Calculated properties

[transition-state theory on HSE06-D3(BJ)//r2SCAN+rVV10] a-HfO2 (6.7 OH/nm²) bearing O-Co(C5H5)* formed by O-H* + Cp2Co → O-Co(C5H5)* + CpH, reaction Co(C5H5)* + H2 → CoH(C5H5)* + H* (with that H on an atom that held the fragment), 1.19 nm² cell, gas at 10 Pa (remark: not checked against measurements; one patch of a glass that a learned potential made; the precursor's own reaction is doubtful; the product can fall back, so it assumes a further step that takes 1 s; the reference surface relaxed to a lower form; with estimated vibrations): lg(r_net / s⁻¹) per site, competing pathways excluded, T = 150 °C = -15.9, lg(r_net / s⁻¹) per site, competing pathways excluded, T = 250 °C = -15.1, lg(r_net / s⁻¹) per site, competing pathways excluded, T = 350 °C = -14.5, lg(r_net / s⁻¹) per site, competing pathways excluded, T = 450 °C = -14.2
[transition-state theory on optB88-vdW//r2SCAN+rVV10] bare platinum(111), reaction Hf(OiPr)4 → Hf(OiPr)3* + OiPr* (Hf(OiPr)4 = tetraisopropoxohafnium), 1.67 nm² cell, gas at 10 Pa (remark: r2SCAN+rVV10 missed its lab check on sticking probabilities; its electronic state is in doubt; the product can fall back, so it assumes a further step that takes 1 s; the saddle may be that of another motion; with estimated vibrations): lg(r_net / s⁻¹) per site, competing pathways excluded, T = 150 °C = -5.1, lg(r_net / s⁻¹) per site, competing pathways excluded, T = 250 °C = -3.7, lg(r_net / s⁻¹) per site, competing pathways excluded, T = 350 °C = -2.8, lg(r_net / s⁻¹) per site, competing pathways excluded, T = 450 °C = -2.2
[transition-state theory on r2SCAN+rVV10] SiO2(101) (α-cristobalite, 4.9 surface Cl/nm²), reaction MoCl5 → MoCl4(Cl)* + Cl* (in which the surface's Si-Cl bond parts, with what it took from the surface in brackets), 1.63 nm² cell, gas at 10 Pa (remark: this method missed its lab check on sticking probabilities; the product can fall back, so it assumes a further step that takes 1 s): lg(r_net / s⁻¹) per site, competing pathways excluded, T = 150 °C = -14.2, lg(r_net / s⁻¹) per site, competing pathways excluded, T = 250 °C = -11.8, lg(r_net / s⁻¹) per site, competing pathways excluded, T = 350 °C = -10.6, lg(r_net / s⁻¹) per site, competing pathways excluded, T = 450 °C = -10.7
[transition-state theory on r2SCAN+rVV10] bare Ir(111), reaction MoCl5 → MoCl4* + Cl* at a full inhibitor layer of aniline (bound by aniline → aniline*; 1.3 per nm²), less one molecule per cell,, 1.59 nm² cell, gas at 10 Pa (remark: not checked against measurements; the product can fall back, so it assumes a further step that takes 1 s; with estimated vibrations): lg(r_net / s⁻¹) per site, competing pathways excluded, T = 250 °C = 0.2, lg(r_net / s⁻¹) per site, competing pathways excluded, T = 400 °C = 0.3, lg(r_net / s⁻¹) per site, competing pathways excluded, T = 550 °C = 0.4
[transition-state theory on r2SCAN+rVV10] unpassivated (111)-oriented CoSi2 with a terminal Si-Co-Si trilayer, reaction Hf(NMe2)4 → C8H23HfN4* + H* (by C-H scission; Hf(NMe2)4 = tetrakis(dimethylamido)hafnium) at a full inhibitor layer of aniline (bound by aniline → C6H6N* + H*; 3.6 per nm²), 1.10 nm² cell, gas at 10 Pa (remark: not checked against measurements; from a constrained structure, not a true saddle; the final products' energy is unknown; with estimated vibrations): lg(r_net / s⁻¹) per site, competing pathways excluded, T = 150 °C = -45.2, lg(r_net / s⁻¹) per site, competing pathways excluded, T = 250 °C = -38.3, lg(r_net / s⁻¹) per site, competing pathways excluded, T = 350 °C = -33.5
[transition-state theory on r2SCAN+rVV10] amorphous Si3N4 surface with 4.3 F atoms and 4.3 NH groups per nm², reaction Hf(MeCp)2Me(OMe) → Hf(MeCp)2(OMe)* + Me* (opening one of the surface's Si-N bonds; Hf(MeCp)2Me(OMe) = methoxo(methyl)bis(methylcyclopentadienyl)hafnium), 1.16 nm² cell, gas at 10 Pa (remark: this method missed its lab check on sticking probabilities; its edge-sharing tetrahedra may be unusually reactive; one patch of a glass that a learned potential made; the product can fall back, so it assumes a further step that takes 1 s; the saddle may be that of another motion; the slab has a lower form; with estimated vibrations): lg(r_net / s⁻¹) per site, competing pathways excluded, T = 150 °C = -8.4, lg(r_net / s⁻¹) per site, competing pathways excluded, T = 250 °C = -7.7, lg(r_net / s⁻¹) per site, competing pathways excluded, T = 350 °C = -8.1, lg(r_net / s⁻¹) per site, competing pathways excluded, T = 450 °C = -9.4
[transition-state theory on optB88-vdW//r2SCAN+rVV10] bare TiN(100), reaction Mo(cht)(CO)3 → Mo(cht)(CO)2* + CO* (Mo(cht)(CO)3 = tricarbonyl(cycloheptatriene)molybdenum) at a full inhibitor layer of aniline (bound by aniline → C6H6N* + ½ H2; 4.5 per nm²), 1.78 nm² cell, gas at 10 Pa (remark: not checked against measurements; from a constrained structure, not a true saddle; the final products' energy is unknown; the inhibitors move aside, over an unknown barrier; with estimated vibrations): lg(r_net / s⁻¹) per site, competing pathways excluded, T = 150 °C = -53.0, lg(r_net / s⁻¹) per site, competing pathways excluded, T = 250 °C = -43.5, lg(r_net / s⁻¹) per site, competing pathways excluded, T = 350 °C = -37.0
[transition-state theory on rev-vdW-DF2//r2SCAN+rVV10] bare molybdenum(110), reaction [C6H5N]H* + Mo(MeCp)(CO)2(NO) → [C6H5N]Mo(CO)2(NO)* + MeCpH (Mo(MeCp)(CO)2(NO) = dicarbonyl(methylcyclopentadienyl)(nitrosyl)molybdenum) at a full inhibitor layer of aniline (bound by aniline → C6H6N* + ½ H2; 2.6 per nm²), 1.54 nm² cell, gas at 10 Pa (remark: not checked against measurements; an upper limit; from a constrained structure, not a true saddle; the final products' energy is unknown; the true top may be higher; with estimated vibrations): lg(r_net / s⁻¹) per site, competing pathways excluded, T = 150 °C = -29.1, lg(r_net / s⁻¹) per site, competing pathways excluded, T = 250 °C = -24.4, lg(r_net / s⁻¹) per site, competing pathways excluded, T = 350 °C = -21.1
[transition-state theory on r2SCAN+rVV10] bare copper(100), reaction [C4H9S]* + Ru(tmm)(CO)3 → [C4H9S]Ru(tmm)(CO)2* + CO (Ru(tmm)(CO)3 = tricarbonyl(trimethylenemethane)ruthenium) at a full inhibitor layer of butanethiol (bound by BuSH → C4H9S* + ½ H2; 5.9 per nm²), 1.01 nm² cell, gas at 10 Pa (remark: not checked against measurements; from a constrained structure, not a true saddle; the final products' energy is unknown; with estimated vibrations): lg(r_net / s⁻¹) per site, competing pathways excluded, T = 150 °C = -73.0, lg(r_net / s⁻¹) per site, competing pathways excluded, T = 250 °C = -59.2, lg(r_net / s⁻¹) per site, competing pathways excluded, T = 350 °C = -49.8
[transition-state theory on HSE06-D3(BJ)//r2SCAN+rVV10] amorphous MoO3 with 4.1 OH per nm² (a model of molybdenum's native oxide), carrying the product of Mo(MeCp)(CO)2(NO) → Mo(MeCp)(CO)(NO)* + CO, reaction Mo(MeCp)(CO)(NO)* + H2 → MoH(CO)(NO)* + MeCpH, 1.46 nm² cell, gas at 10 Pa (remark: not checked against measurements; a higher saddle may lie on the way; a lower path may exist; a spin crossing wasn't calculated; its electronic state is in doubt; one patch of a glass that a learned potential made; the precursor's own reaction is doubtful): lg(r_net / s⁻¹) per site, competing pathways excluded, T = 150 °C = -14.3, lg(r_net / s⁻¹) per site, competing pathways excluded, T = 250 °C = -10.9, lg(r_net / s⁻¹) per site, competing pathways excluded, T = 350 °C = -8.6, lg(r_net / s⁻¹) per site, competing pathways excluded, T = 450 °C = -6.9
[transition-state theory on r2SCAN+rVV10] (2×1)-reconstructed Si0.5Ge0.5(100) with each dimer atom capped by one H, reaction Ge-H* + Si3H8 → Ge-SiH(SiH3)2* + H2, 1.22 nm² cell, gas at 10 Pa (remark: this method missed its lab check on sticking probabilities; one random arrangement of the alloy): lg(r_net / s⁻¹) per site, competing pathways excluded, T = 150 °C = -18.3, lg(r_net / s⁻¹) per site, competing pathways excluded, T = 250 °C = -14.9, lg(r_net / s⁻¹) per site, competing pathways excluded, T = 350 °C = -12.5, lg(r_net / s⁻¹) per site, competing pathways excluded, T = 450 °C = -10.7
[transition-state theory on r2SCAN+rVV10] bare tungsten(110), reaction AlCl3 → AlCl2* + Cl* at a full inhibitor layer of butanethiol (bound by BuSH → C4H9S* + ½ H2; 6.1 per nm²), 1.48 nm² cell, gas at 10 Pa (remark: not checked against measurements; from a constrained structure, not a true saddle; the inhibitors move aside, over an unknown barrier; the top may be a constrained point on the way into the layer; with estimated vibrations): lg(r_net / s⁻¹) per site, competing pathways excluded, T = 150 °C = -28.9, lg(r_net / s⁻¹) per site, competing pathways excluded, T = 250 °C = -23.2, lg(r_net / s⁻¹) per site, competing pathways excluded, T = 350 °C = -19.3